Computed values

PBEsol run on HfMo2Se5Te, sheet finished: density of electronic states g(E) within roughly 0.2 eV on either side of the Fermi level = 0.258 states/eV per atom
r2SCAN run on Na2CrNiO4 [Imma] finished: net spin moment = 0.50 μB per atom
PBE+D3(BJ) run on Sb2Te3 (antimony telluride) [R-3m], (0001) in-plane biaxial strain of -4.5%, no out-of-plane cell relaxation finished: calculated energy gap = 0.00 eV; vs lab value: unstrained Sb2Te3 (rhombohedral, R-3m): band gap 0.3 eV
LDA run on MgAlLuO4 [I4mm] finished: E_form = -2.74 eV/atom